DFT results

SrHfN₂ (space group P4/nmm, #129)
functional: r2SCAN
mass density: 7.33 g/cm3
atomization energy per atom: 6.05 eV per atom

SiB₂O₅ (space group Pnn2, #34), spin-paired calculation
functional: PBE
mass density: 1.73 g/cm3
atomization energy per atom: 6.58 eV per atom

Ba5Al5Pb (space group P-6m2)
functional: r2SCAN
mass density: 4.74 g/cm3
energy relative to competing phases: -17 meV/atom
atomization energy per atom: 3.25 eV per atom
DOS at the Fermi level: 0.33 per eV per atom

CaNiSn (space group P2₁/c, #14)
functional: r2SCAN
mass density: 5.37 g/cm3
energy relative to competing phases: 16 meV/atom
atomization energy per atom: 3.82 eV per atom
DOS at the Fermi level: 0.32 per eV per atom

Sr₂IrVO₆ (space group C2/m, #12)
functional: r2SCAN
mass density: 7.29 g/cm3
atomization energy per atom: 5.70 eV per atom

RbAuO (space group I4/mmm)
functional: rev-vdW-DF2
mass density: 6.89 g/cm3
energy relative to competing phases: -44 meV/atom

Sr₃Yb₂F₁₀ (space group I4/mmm, #139)
functional: r2SCAN
mass density: 5.76 g/cm3
energy relative to competing phases: 7 meV/atom
atomization energy per atom: 5.36 eV per atom

Pb₄MnO₅ (space group P2₁/m, #11)
functional: r2SCAN+U
mass density: 7.38 g/cm3